When interstitial C near the interface of SiO2 on 4H-SiC(11-20) (0.8 Å into the amorphous SiO2 from interface 1, bonded to 1 C + 1 O at charge +2, bonded to 1 C + 1 O + 1 Si at charge 0) is calculated with hybrid DFT (HSE06) (remark: one site in one model; a metastable level; this method missed its lab check), the vertical level above valence band of 4H-SiC (charge +2 to +1) is 2.91 eV, the relaxation energy after the vertical transition (charge +2 to +1) is 0.93 eV, the vertical level above valence band of 4H-SiC (charge +1 to +2) is 0.07 eV, the relaxation energy after the vertical transition (charge +1 to +2) is 1.91 eV and the mass-weighted displacement ΔQ between the charge states (+2/+1) is 2.0 amu^½ Å.